Computed values

At the DFT-PBEsol level, Co4 Sc1 Ti1 (space group F-43m, #216) shows an isotropic Poisson ratio (VRH) of 0.295, a longitudinal wave speed cL in a polycrystal of 6.699 km s⁻¹, an aggregate shear-wave velocity VS of 3.613 km s⁻¹ and a Debye characteristic temperature from elastic data of 521.1 K. At the DFT-PBEsol level, cubic inverse perovskite Sr3SiO shows an isotropic Poisson ratio (VRH) of 0.188, a longitudinal wave speed cL in a polycrystal of 5.115 km s⁻¹, an aggregate shear-wave velocity VS of 3.170 km s⁻¹ and a Debye characteristic temperature from elastic data of 356.9 K. At the hybrid DFT (HSE06) level, Ag1 F6 Se1 (space group Fm-3m, #225) shows an isotropic Poisson ratio (VRH) of 0.370. According to DFT-PBEsol, NbW2Au3 (space group P4/mmm) has an isotropic Poisson ratio (VRH) of 0.342, a longitudinal wave speed cL in a polycrystal of 4.461 km s⁻¹, an aggregate shear-wave velocity VS of 2.186 km s⁻¹ and a Debye characteristic temperature from elastic data of 288.3 K. According to DFT-PBEsol, Mg2ZnSi (space group Amm2) has an isotropic Poisson ratio (VRH) of 0.266, a longitudinal wave speed cL in a polycrystal of 5.675 km s⁻¹, an aggregate shear-wave velocity VS of 3.204 km s⁻¹ and a Debye characteristic temperature from elastic data of 401.1 K. At the DFT-PBEsol level, Mo1 Sn1 W6 (space group Pm-3, #200) shows an isotropic Poisson ratio (VRH) of 0.334, a longitudinal wave speed cL in a polycrystal of 4.983 km s⁻¹, an aggregate shear-wave velocity VS of 2.490 km s⁻¹ and a Debye characteristic temperature from elastic data of 328.4 K. According to optPBE-vdW, Au2 Mg1 Mn1 N2 Ni4 (space group I4/mmm, #139) (remark: not the ground state) has an isotropic Poisson ratio (VRH) of 0.335, a longitudinal wave speed cL in a polycrystal of 4.943 km s⁻¹, an aggregate shear-wave velocity VS of 2.461 km s⁻¹ and a Debye characteristic temperature from elastic data of 357.6 K. According to optB88-vdW, N1 Ni3 Pt1 (space group Pm-3m, #221) has an isotropic Poisson ratio (VRH) of 0.377, a longitudinal wave speed cL in a polycrystal of 5.158 km s⁻¹, an aggregate shear-wave velocity VS of 2.295 km s⁻¹ and a Debye characteristic temperature from elastic data of 346.8 K. According to optB88-vdW, Ga1 Ni1 Ta1 (space group F-43m, #216) has an isotropic Poisson ratio (VRH) of 0.277, a longitudinal wave speed cL in a polycrystal of 5.123 km s⁻¹, an aggregate shear-wave velocity VS of 2.843 km s⁻¹ and a Debye characteristic temperature from elastic data of 376.4 K. According to DFT (r2SCAN), NaCl-type CaSe has an isotropic Poisson ratio (VRH) of 0.219, a longitudinal wave speed cL in a polycrystal of 5.162 km s⁻¹, an aggregate shear-wave velocity VS of 3.098 km s⁻¹ and a Debye characteristic temperature from elastic data of 343.3 K. At the hybrid DFT (HSE06) level, Nb1 Ni4 Pt1 (space group F-43m, #216) shows an isotropic Poisson ratio (VRH) of 0.307, a longitudinal wave speed cL in a polycrystal of 5.757 km s⁻¹, an aggregate shear-wave velocity VS of 3.040 km s⁻¹ and a Debye characteristic temperature from elastic data of 441.4 K. At the DFT (LDA) level, F6 Hf1 Mg1 (space group Fm-3m, #225) shows an isotropic Poisson ratio (VRH) of 0.309, a longitudinal wave speed cL in a polycrystal of 5.805 km s⁻¹, an aggregate shear-wave velocity VS of 3.050 km s⁻¹ and a Debye characteristic temperature from elastic data of 411.2 K.